Computed values

| crystal | symmetry | system | theory | remark | result |
|---|---|---|---|---|---|
| hydroxylated α-Al2O3(0001) surface with 15.3 bridging OH groups per nm² | - | C atom (in a molecule with no bond to the surface; bonded to 3 H and C; one of 8 alike) of intact adsorbed Hf(NEt2)4, areal coverage of 0.73 per square nanometer | r2SCAN on r2SCAN+rVV10 geometries | - | Q_Bader of C (ground state) -0.05 e; net Bader charge of the core-ionized carbon atom, core-hole charge included -1.12 e; Bader electrons gained by the adsorbate upon core-hole creation (overestimates the charge transfer) 0.07; CLS_max − CLS_min for C 1s over like atoms (initial state) 0.19 eV |
| inverse spinel Zn2SnO4 | P4122 | As_i | r2SCAN with HSE06 band edges | a lower state may be missing; the guest may have taken a host atom's site; an unsure finite-size correction | E_ZPL (hole capture, initial charge +4) 1.94 eV; relaxation energy for hole capture in charge state +4 1.46 eV; mean phonon energy ħω for hole capture at q = +4 56 meV; Huang–Rhys factor (lower bound) for hole capture in the +4 charge state 26.0; classical energy barrier for hole capture by multiphonon emission at charge +4 0.04 eV |